{"compound": "Ti_Ru substitutional defect at the coincidence-site interface of RuAl(110) and Ta-terminated WC-structured TaN(0001)", "system": "solute coverage 1 atom per 1.51 nm², 6:10 coincidence cell, 24.7° rotation, TaN strained 1.6% and -0.5%", "method": "DFT-r2SCAN", "remark": "not checked against measurements; an idealized interface, with no sites tried inside the TaN; its electronic state is unsure; the host has moments that may be an artifact; the conductor would break within itself first", "fracture-surface segregation energy of a substitutional solute relative to bulk RuAl, solute on the RuAl side (negative if bound) [eV]": -0.91}